DFT results

Calculations on Y5Ir2Bi (I4/mcm) with DFT-r2SCAN yield an EFG V$_{zz}$ (Ir) of 11.5 ×10²¹ V/m², an EFG asymmetry parameter η at the Ir site of 0.54, a magnitude of e²qQ/h at the Ir site of 227 MHz, a highest ν$_{NQR}$(Ir) of 119 MHz, an EFG V$_{zz}$ (Bi) of 0.97 ×10²¹ V/m² and an EFG asymmetry parameter η at the Bi site of 0.00.
Calculations on Y2Ir (Pnma) with DFT-r2SCAN yield an EFG V$_{zz}$ (Ir) of 9.14 ×10²¹ V/m², an EFG asymmetry parameter η at the Ir site of 0.14, a magnitude of e²qQ/h at the Ir site of 180 MHz and a highest ν$_{NQR}$(Ir) of 90.4 MHz.
With r²SCAN+rVV10, we obtain for AuAl5Te8 (P-42m) an EFG V$_{zz}$ (Au) of -2.77 ×10²¹ V/m², an EFG asymmetry parameter η at the Au site of 0.00, a magnitude of e²qQ/h at the Au site of 36.6 MHz and a highest ν$_{NQR}$(Au) of 18.3 MHz.
Calculations on GaIrRhLa$_{2}$ (P4/nmm, No. 129) with DFT-r2SCAN yield an EFG V$_{zz}$ (Ir) of 17.2 ×10²¹ V/m², an EFG asymmetry parameter η at the Ir site of 0.00, a magnitude of e²qQ/h at the Ir site of 340 MHz and a highest ν$_{NQR}$(Ir) of 170 MHz.
Calculations on AuPdZr (I4mm, No. 107) with DFT-r2SCAN yield an EFG V$_{zz}$ (Au) of -15.6 ×10²¹ V/m², an EFG asymmetry parameter η at the Au site of 0.00, a magnitude of e²qQ/h at the Au site of 206 MHz and a highest ν$_{NQR}$(Au) of 103 MHz.
With DFT-r2SCAN, we obtain for CuPt$_{2}$Co (R-3m, No. 166) an EFG V$_{zz}$ (Pt) of 7.44 ×10²¹ V/m² and an EFG asymmetry parameter η at the Pt site of 0.00.
With DFT-r2SCAN, we obtain for IrKF$_{5}$ (C2/c, No. 15) an EFG V$_{zz}$ (Ir) of -12.6 ×10²¹ V/m² and an EFG asymmetry parameter η at the Ir site of 0.22.
With DFT-r2SCAN, we obtain for InAuCa$_{4}$ (P2$_{1}$/m, No. 11) an EFG V$_{zz}$ (Au) of 10.4 ×10²¹ V/m², an EFG asymmetry parameter η at the Au site of 0.04, a magnitude of e²qQ/h at the Au site of 137 MHz and a highest ν$_{NQR}$(Au) of 68.6 MHz.
Calculations on Zn$_{2}$Y$_{4}$S (C2/m, No. 12) with DFT-r2SCAN yield an EFG V$_{zz}$ (Zn) of -4.33 ×10²¹ V/m², an EFG asymmetry parameter η at the Zn site of 0.86, a magnitude of e²qQ/h at the Zn site of 12.8 MHz, a highest ν$_{NQR}$(Zn) of 3.45 MHz, an EFG V$_{zz}$ (S) of -0.88 ×10²¹ V/m² and an EFG asymmetry parameter η at the S site of 0.74.
Calculations on Pd$_{2}$IrCa$_{8}$ (C2/m, No. 12) with DFT-r2SCAN yield an EFG V$_{zz}$ (Ir) of -8.90 ×10²¹ V/m², an EFG asymmetry parameter η at the Ir site of 0.34, a magnitude of e²qQ/h at the Ir site of 176 MHz and a highest ν$_{NQR}$(Ir) of 89.5 MHz.
With r²SCAN+rVV10, we obtain for BaAuN (C2/m) an EFG V$_{zz}$ (Au) of 18.6 ×10²¹ V/m² and an EFG asymmetry parameter η at the Au site of 0.22.
With DFT-r2SCAN, we obtain for SrAu6Al (R-3m) an EFG V$_{zz}$ (Au) of -12.9 ×10²¹ V/m² and an EFG asymmetry parameter η at the Au site of 0.44.
Calculations on IrHfY (Pnma, No. 62) with DFT-r2SCAN yield an EFG V$_{zz}$ (Ir) of 29.6 ×10²¹ V/m², an EFG asymmetry parameter η at the Ir site of 0.49, a magnitude of e²qQ/h at the Ir site of 584 MHz and a highest ν$_{NQR}$(Ir) of 303 MHz.
With r²SCAN+rVV10, we obtain for ZrHg$_{3}$Se$_{2}$Cl$_{6}$ (P-3m1, No. 164) an EFG V$_{zz}$ (Hg) of -55.3 ×10²¹ V/m², an EFG asymmetry parameter η at the Hg site of 0.09, a magnitude of e²qQ/h at the Hg site of 518 MHz and a highest ν$_{NQR}$(Hg) of 259 MHz.
Calculations on AuCoGe$_{2}$ (R-3m, No. 166) with DFT-r2SCAN yield an EFG V$_{zz}$ (Au) of -27.8 ×10²¹ V/m² and an EFG asymmetry parameter η at the Au site of 0.00.
With DFT-r2SCAN, we obtain for PtTi$_{6}$C$_{4}$ (Cmcm, No. 63) an EFG V$_{zz}$ (Pt) of -28.0 ×10²¹ V/m² and an EFG asymmetry parameter η at the Pt site of 0.63.
With DFT-r2SCAN, we obtain for L12 Pt3Cu (Pm-3m) an EFG V$_{zz}$ (Pt) of -3.53 ×10²¹ V/m² and an EFG asymmetry parameter η at the Pt site of 0.00.
Calculations on Zn$_{2}$Au$_{2}$La$_{3}$Si$_{4}$ (Immm, No. 71) with DFT-r2SCAN yield an EFG V$_{zz}$ (Au) of 31.4 ×10²¹ V/m², an EFG asymmetry parameter η at the Au site of 0.20, a magnitude of e²qQ/h at the Au site of 415 MHz and a highest ν$_{NQR}$(Au) of 209 MHz.
Calculations on Ca5Au2Ge2 (Cmce) with DFT-r2SCAN yield an EFG V$_{zz}$ (Au) of -6.57 ×10²¹ V/m², an EFG asymmetry parameter η at the Au site of 0.82, a magnitude of e²qQ/h at the Au site of 86.9 MHz and a highest ν$_{NQR}$(Au) of 48.0 MHz.
With DFT-r2SCAN, we obtain for Y2CrIr3 (R-3m) an EFG V$_{zz}$ (Ir) of -22.4 ×10²¹ V/m², an EFG asymmetry parameter η at the Ir site of 0.92, a magnitude of e²qQ/h at the Ir site of 442 MHz and a highest ν$_{NQR}$(Ir) of 250 MHz.
With r²SCAN+rVV10, we obtain for IrRb$_{4}$SbCl$_{12}$ (P4/mmm, No. 123) an EFG V$_{zz}$ (Ir) of -6.29 ×10²¹ V/m² and an EFG asymmetry parameter η at the Ir site of 0.00.
Calculations on IrNi$_{3}$Y$_{2}$Ge$_{4}$ (P-4m2, No. 115) with DFT-r2SCAN yield an EFG V$_{zz}$ (Y) of 1.11 ×10²¹ V/m², an EFG V$_{zz}$ (Ir) of -8.21 ×10²¹ V/m², an EFG asymmetry parameter η at the Ir site of 0.00, a magnitude of e²qQ/h at the Ir site of 162 MHz and a highest ν$_{NQR}$(Ir) of 81.0 MHz.
With DFT-r2SCAN, we obtain for NbNiAuZn (P4mm) an EFG V$_{zz}$ (Au) of -3.30 ×10²¹ V/m², an EFG asymmetry parameter η at the Au site of 0.00, a magnitude of e²qQ/h at the Au site of 43.6 MHz and a highest ν$_{NQR}$(Au) of 21.8 MHz.
With r²SCAN+rVV10, we obtain for AuMnTe$_{2}$ (P2$_{1}$/m, No. 11) an EFG V$_{zz}$ (Au) of -34.0 ×10²¹ V/m² and an EFG asymmetry parameter η at the Au site of 0.20.